With LAK on r2SCAN geometries, we obtain for an O atom (bonded to 1 In and 2 Ga at 1.83 to 2.15 Å) in amorphous phase of In-Ga-Zn-O with 2:1:2 cation stoichiometry (defect-free, quenched sample 7) (remark: such values missed their lab check; a learned potential made the glass) a C_Q(¹⁷O) of 4.55 MHz.
Calculations on niobium substituting for titanium in Ti₃SiC₂ [P6₃/mmc, hexagonal] (the lowest of the inequivalent sites) with optB86b-vdW on r2SCAN geometries (remark: not checked against measurements) yield a solution energy of Nb relative to bulk Nb and bulk Ti of 0.38 eV.
With HISS + one-dimensional multiphonon theory with HSE06 coupling, we obtain for gold substituting for titanium in rutile (TiO₂) (net spin 1 μB at charge 0 and 0 μB at charge -1, in a metastable form at charge 0 and -1) (remark: one charge is never the lowest (negative U); depends on the cell's size; a lower state was found; from an extrapolated curve; depends on where the coupling is taken; such values missed their lab check badly, and real capture can be far faster) a direct nonradiative multiphonon electron capture cross section at room temperature, initial charge state 0 of 3.5e-18 cm².
Calculations on C on As's site next to Si on Ga's site in zinc-blende GaAs [F-43m] (charge 0, C3v symmetry, local vibrational mode: the 2nd highest of 4, 2-fold degenerate) with RPBE at r2SCAN's lattice yield a vibrational wavenumber in the harmonic approximation using a cell with 64 sites and a single k point of 528 cm^-1.
With PBEsol on HSE06 geometries, we obtain for an indium-vacancy complex (V_Ge–In_Ge) in Ge (at the measured lattice, charge 0, spin 1/2, about C2h symmetry, nucleus: Ge with 4 Ge at 2.45 to 2.48 Å, 4.16 Å from the atom with the most spin, mean of 2 alike) (remark: probably depends on the cell's size; sensitive to the k-mesh; rough, as it's sensitive to the k-mesh; the isotropic part lacks core polarization) an a_iso(⁷³Ge) of -7.52 MHz and a uniaxial part (A∥ − A_iso)/2 of the Ge-73 hyperfine tensor of -0.47 MHz.
With r2SCAN-D4/SMD//B3LYP-D4, we obtain for the oxidative attack of H₂O₂ on the Zn–Se bond of the Zn(OH)(H₂O)₂–SeH cluster model of ZnSe in water (3 further explicit waters, etchant at 1 mol/L, multistep oxidation) (remark: this method missed its lab check; the change with temperature is unreliable; the metal has fewer neighbors than in many solids, so may react far more easily than its film; the metal may hold too few waters; ωB97M-V's barriers on metals are below measured ones) a log10 of the reaction rate per bond in 1/s from the Eyring equation at 80 °C with 1 M etchant of 3.5.
Calculations on B on C's site next to a vacancy of Si in 4H-SiC [P63mc] (on the hexagonal site of Si and the quasi-cubic site of C, net spin 1 μB at charge +2 and 0 μB at charge +1, in a metastable form at charge +1) with HSE06 (remark: it has rearranged away from the named sites; a lower state was found; one charge is never the lowest (negative U); the same atoms are lower as another defect) yield a mass-weighted displacement ΔQ between charge states +2 and +1 of 0.87 amu^½ Å and a max. atomic displacement, +2/+1 of 0.08 Å.
With DD-RSH-CAM, we obtain for rhenium substituting for magnesium in MgZn₇Se₈ [F4̄3m, cubic] (an ordered alloy) a PL FWHM (300 K, electron capture, initial charge +2) of 0.28 eV.
With HSE06 on r2SCAN geometries, we obtain for an In atom (bonded to 5 O; 2.58 Å from the defect) at two interstitial H from a split H2 (charge 0; as one H on metal and a hydroxyl; the metals nearest to either H are Zn at 1.6 Å, Zn at 1.7 Å, In at 2.6 Å, Zn at 2.6 Å and In at 2.6 Å) in a-InZnO (In:Zn = 2:1) (remark: such values missed their lab check, which had only other elements; a learned potential made the glass) a C_Q(¹¹⁵In) of -393 MHz.
Calculations on Pca2₁ Hf₀.₅Zr₀.₅O₂ with 12.5% Ga on cation sites, compensated by vacancies on 3.12% of O sites (clamped to the polar phase's (111) plane at 0% biaxial strain, in its own lowest orientation, one quasi-random Hf14Zr14Ga4O62 cell) with r2SCAN+rVV10 yield an effective coordination number of gallium of 5.1, an average bond length lav of Ga of 1.961 Å, an effective coordination number of hafnium of 6.4, an average bond length lav of Hf of 2.117 Å, an effective coordination number of zirconium of 6.4 and an average bond length lav of Zr of 2.131 Å.
Calculations on gaseous Sc(NH2)(NEtMe) (name: amido(ethylmethylamido)scandium) with ωB97M-V//ωB97X-D3(BJ) (remark: not checked against measurements) yield an adiabatic electron affinity Eea of 0.60 eV.
Calculations on potassium substituting for aluminum in Al₄Sb₃As [P4̄3m, cubic] (an ordered alloy) with DD-RSH-CAM (remark: spin-orbit coupling matters here, and is left out) yield a (-/2-) CTL above the VBM of 0.84 eV and a (-/2-) CTL below the CBM of 0.64 eV.
With ωB97M-V/SMD//B3LYP-D4, we obtain for the second transition state in the aqueous cleavage of the Si-N bond of Si(SiH3)2(NH2)-NHSiH3 (a cluster model of silicon-rich nitride) by HF (3 further explicit waters, etchant at 1 mol/L, associative path; at this point: 2 H transfers) a Wiberg bond order between the central Si and the leaving N of 0.48, a partial charge on the central Si from IAO population analysis of 0.98 e and a partial charge on the leaving nitrogen from intrinsic atomic orbital analysis of -1.03 e.
With harmonic transition-state theory on optB88-vdW//rev-vdW-DF2, we obtain for breakdown of CHCCH already adsorbed on iridium (100) into CHC* and CH* (remark: the same calculation in rev-vdW-DF2 missed its lab check on barriers) a 200 °C forward rate constant, log10(k/s⁻¹) of 2.3, a 300 °C forward rate constant, log10(k/s⁻¹) of 4.2, a 400 °C forward rate constant, log10(k/s⁻¹) of 5.5 and a log10(k_rev/s⁻¹) at 300 °C, per site at unit coverages of -2.8.
Calculations on interstitial O near the interface of monoclinic HfO2(001) on amorphous SiO2 (0.1 Å into the monoclinic HfO2 from interface 1, bonded to 1 O at charge +2, bonded to 2 Si at charge -2, Fermi level at the VBM of monoclinic HfO2, against O2 molecules) with r²SCAN (remark: one site in one model; includes a wider rearrangement of the stack; its depth differs with its charge; not checked against measurements) yield a formation energy, charge state -1 of 2.12 eV.
With optB86b-vdW on r2SCAN geometries, we obtain for dissolved Au in MoP [P6̄m2, hexagonal] (rich limits set by the pure elements or spontaneous vacancies, ignoring other compounds) (remark: the same calculation in r2SCAN missed its lab check; this route is in doubt) an activation energy for Mo-vacancy-mediated diffusion at equilibrium under Mo-rich conditions, referenced to the most stable site of 7.29 eV and an equilibrium Ea for Mo-vacancy-assisted diffusion from the ground-state site, P-rich of 4.45 eV.